First-principles data

CaCu2O2 [I4_1/amd]
functional: DFT (r2SCAN)
number of 3d electrons per copper atom in filled states: 9.6
DOS-weighted average of E − E_VBM over occupied Cu 3d states: -1.96 eV
number of 2p electrons per oxygen atom in filled states: 5.3
DOS-weighted average of E − E_VBM over occupied O 2p states: -4.47 eV